With RPBE//rev-vdW-DF2, we obtain for dissociation of adsorbed HF into F* and H* on Mo(110) at a F precoverage of 7.1 nm⁻² (simulation cell of 1.12 nm² in the surface plane) (remark: any barrier to entering the layer is left out) an apparent activation energy relative to the gas-phase reactant of 0.71 eV.